{"formula": "isolated Sc adatom on free-standing graphene containing a Stone-Wales defect", "case": "where it lands, in a periodic sheet of 72 atoms", "xc": "r²SCAN+rVV10", "work function of the atom-bearing side [eV]": 3.43}